Simulation summary

Task: estimate the HSE06@PBE result for the (111) surface of diamond cubic Si (Fd-3m) (12.6 Å film, hydrogen-capped).
Answer: theoretical band gap 1.60 eV
When bulk Si (diamond structure, Fd-3m) is measured, the band gap is 1.1 eV (0 K).

Q: What does DFT (LDA) give for N on the Se site (next to 3 In) in ordered In0.5Ga0.5Se0.5Te0.5 (P3m1) (1 in 8)?
A: The theoretical energy gap between occupied and unoccupied states is 0.000 eV.

Q: What does DFT-PBE give for ordered PbSi0.25Ge1.75 (P3m1)?
A: The mean atomic volume is 29.6 Å³/atom.

Task: estimate the DFT-r2SCAN result for the (1 0 0) facet of NaHS (P2_1/m) (11.3 Å film).
Answer: E_surf 0.33 J/m^2

Q: What does DFT (LDA) give for the (100) surface of Co2GeSi (P21) (13.4 Å film)?
A: The work function is 4.81 eV.

Task: estimate the DFT (LDA) result for ordered Ta0.5Nb3.5CN (Pm) (remark: doubtful: it includes the strain energy of another functional's geometry).
Answer: E_form -0.90 eV atom⁻¹

Q: What does HSEsol give for a neutral vacancy on the Zn sublattice (site 3 of 5) in CaZn5O6 (P3m1) (36-atom cell) (remark: doubtful)?
A: The M_tot per cell is 2 μB.

Task: estimate the DFT (LDA) result for a neutral vacancy on the N sublattice (site 4 of 6) in In4GaAlN6 (P3m1) (36-atom cell) (remark: doubtful: the result may have an error that comes from the set-up or the analysis).
Answer: average outward breathing displacement of the defect's nearest neighbours 0.165 Å

Task: estimate the DFT (LDA) result for the (11-20) facet of Pt2CdSn (P-6m2) (8.3 Å film).
Answer: E_surf 1.39 J/m^2

Task: estimate the DFT-PBEsol result for ordered Sn0.25Ge0.25Si0.5O2 (C2).
Answer: mean electronic dielectric constant ε_∞ 2.714 and long-wavelength index of refraction (isotropic average) 1.647

Q: What does LAK give for an atomically thin sheet of B2CSe (R3m) (2 layers)?
A: The theoretical band gap is 0.87 eV.

Task: estimate the DFT-PBE result for Mn on the Mo site (site 2 of 2) in Mo3CrN4 (P-6m2) (1 in 12) (remark: doubtful).
Answer: per-atom volume change ΔV/V_0 -0.722 %

Q: What does r2SCAN+D4 give for a neutral vacancy on the Si sublattice (site 1 of 2) in kyanite (Al2SiO5) (32-atom cell)?
A: The M_tot per cell is 4 μB and the maximum spin magnetic moment on a single atom is 0.740 μB.

Task: estimate the DFT-PBEsol result for the (0 1 0) facet of LiBC5 (Amm2) (3.8 Å film) (remark: doubtful: it includes the strain energy of another functional's geometry).
Answer: E_surf 3.72 J/m^2

Task: estimate the PBE+D3 result for TlAuP2 (R3m) (remark: doubtful: it includes the strain energy of another functional's geometry).
Answer: E_form 0.25 eV atom⁻¹

Task: estimate the r2SCAN+D3(BJ) result for the (1 0 0) facet of stishovite (SiO2) (12.7 Å film) (remark: doubtful: it includes the strain energy of another functional's geometry).
Answer: E_surf 1.66 J/m^2
When SiO2 (phase not stated) is measured, the mean surface energy is 0.3 J/m².

Task: estimate the DFT-PBEsol result for the (1 0 0) facet of TiWO5 (Pmn2_1) (7.6 Å film).
Answer: electron affinity (EA) 4.85 eV

Q: What does DFT-PBE give for InGa2As3 (Cmc2_1)?
A: The D_calc is 5.171 g cm⁻³, the ⟨d_NN⟩ is 2.516 Å, the lattice parameter along the a axis is 4.150 Å, the cell parameter along the b axis is 21.70 Å, the cell parameter along the c axis is 6.831 Å and the As–neighbour distance averaged over the 4 closest atoms is 2.556 Å.

Task: estimate the DFT-r2SCAN result for a neutral Li-on-Ta antisite in ferroelectric LiTaO3 (R3c) (40-atom cell).
Answer: theoretical widest gap in the density of states around E_F 2.293 eV and theoretical energy gap between occupied and unoccupied states 0.000 eV
Measurements on undoped LiTaO3 (R3c) find a band gap of 4.7 eV.

Q: What does PET-MAD-S 1.6+D3(BJ) (machine-learned potential) give for an atomically thin sheet of BiSb3Te6 (Pm) (2 layers)?
A: The cleavage energy is 0.36 J/m^2.

Q: What does MACE-MPA-0 (machine-learned potential) give for the (0 0 1) facet of MgHf2O5 (Cmcm) (5.2 Å film)?
A: The E_surf is 1.67 J/m^2.

Task: estimate the SevenNet-l3i5 (machine-learned potential) result for KO4Br (I41/a).
Answer: elastic modulus C44 8.25 GPa, ν_H 0.286, longitudinal sound speed in the polycrystalline material 3.055 km/s, transverse sound velocity v_t of the polycrystalline aggregate 1.673 km/s and Θ_D (elastic) 213.5 K

Task: estimate the RPBE result for the (1 1 0) facet of FeCu (P4/mmm) (3.5 Å film).
Answer: DOS within ~0.2 eV of E_F 1.066 states/eV per atom, spin polarization near the Fermi level -74.15 % and maximum spin magnetic moment on a single atom 2.712 μB

Q: What does r2SCAN+D3(BJ) give for Nb2SeS3Br4 (Cm)?
A: The electron effective mass is 1.21 m_0.